With rev-vdW-DF2, we obtain for an atomically thin sheet of W3S4Se2 [Cm] (thickness of 2 layers) (remark: doubtful) an effective mass of electrons of 0.66 m_0. With PBE, we obtain for a neutral Al vacancy in In2AlSbAs2 [I-4m2] (under -3% of biaxial strain in the (001) plane (on the ordered crystal's own axes), 30-atom cell, from the pure elements) (remark: doubtful) a formation energy of 2.9 eV. With PBEsol, we obtain for CdZnW2O8 [P2] a cell length a of 4.838 Å, a cell parameter along the b axis of 5.843 Å, a length of lattice vector c of 5.004 Å, a crystal density of 7.907 g/cm3, an average nearest-neighbor distance of 1.895 Å and a conventional-cell β of 91.02 °. With MACE-MPA-0 (machine-learned potential), we obtain for Zr2OsCu [P4/mmm] a B0 of 155 GPa. With HSE06@PBE, we obtain for an atomically thin sheet of ordered In0.5Ga0.5Se [R3m] (thickness of 3 layers) (remark: doubtful) an ionization potential (IP) of 5.9 eV. Calculations on the V_Se⁰ defect in ordered GaSe0.25S0.75 [P3m1] (biaxially strained by -2.4% in the (0001) plane, cell of 32 atoms) with LDA yield a computed largest spacing between adjacent energy levels near the Fermi level of 0.634 eV and a computed ε(lowest unoccupied) − ε(highest occupied) of 0.634 eV. With LDA, we obtain for the (100) surface of Ti2CSi [Imm2] (5.9-Å-thick slab) a work function φ of 4.1 eV. Calculations on SnBiSbTe4 [R3m] with HSEsol yield a computed band gap Eg of 0.4 eV. With r2SCAN, we obtain for the (111) surface of IrSi2 [Fm-3m] (16.4-Å-thick slab) a work function φ of 5.1 eV. Calculations on a neutral Si vacancy (site 1 of 2) in GeSi2N4 [Cc] (28-atom cell) with PBEsol yield a M_tot per cell of 4 μB and a maximum site-projected spin moment of 0.458 μB. With PBE, we obtain for the (100) surface of GaPSe4 [I-4] (12.0-Å-thick slab) an electron affinity χ of 4.5 eV. With PBEsol, we obtain for the (110) surface of gamma titanium aluminide (14.0-Å-thick slab) (remark: doubtful: it includes the strain energy of another functional's geometry) a surface formation energy of 1.8 J/m^2.